{"compound": "amorphous gallium zinc oxide with an atomic Ga:Zn ratio of 1:5", "system": "Zn atom (bonded to 4 O; 3.01 Å from the defect) at an O vacancy holding one H (charge -1; as H on metal; the missing O was bonded to 5 Zn; nearest metals Zn at 2.0 Å, Zn at 2.0 Å, Zn at 2.2 Å, Zn at 2.4 Å and Zn at 2.5 Å)", "method": "r2SCAN", "remark": "such values missed their lab check; a learned potential made the glass; it may ionize in a larger cell; metals trap two of the electrons, and in HSE06 such forms are almost never as stable as charge +1", "quadrupole coupling C_Q of ⁶⁷Zn [MHz]": 33.1, "field-gradient asymmetry η": 0.19}
{"compound": "amorphous indium zinc oxide with an atomic In:Zn ratio of 1:5", "system": "Zn atom (bonded to 5 O; 3.38 Å from the defect) at an O vacancy (charge 0; the missing O was bonded to 2 In and 2 Zn; nearest metals In at 1.5 Å, Zn at 2.0 Å, In at 2.5 Å, Zn at 2.5 Å and Zn at 3.3 Å)", "method": "LAK on r²SCAN geometries", "remark": "such values missed their lab check; a learned potential made the glass; includes a lasting rearrangement of the glass", "quadrupole coupling C_Q of ⁶⁷Zn [MHz]": -21.5}
{"compound": "amorphous Ga-Zn oxide (Ga:Zn = 1:2)", "system": "Zn atom (bonded to 4 O at 1.86 to 2.04 Å), defect-free, quenched sample 6", "method": "LAK on r²SCAN geometries", "remark": "such values missed their lab check; a learned potential made the glass", "quadrupole coupling C_Q of ⁶⁷Zn [MHz]": -24.0}
{"compound": "amorphous Ga-Zn oxide (Ga:Zn = 1:1)", "system": "Zn atom (bonded to 5 O; to 6 O without the defect; 3.68 Å from the defect) at interstitial H (charge -1; as H on metal; nearest metals Zn at 1.7 Å, Zn at 1.7 Å, Ga at 2.6 Å, Ga at 3.0 Å and Zn at 3.4 Å)", "method": "r2SCAN", "remark": "such values missed their lab check; a learned potential made the glass; the structure isn't a minimum in HSE06; usually not the lowest form at this charge", "quadrupole coupling C_Q of ⁶⁷Zn [MHz]": -31.2, "field-gradient asymmetry η": 0.43}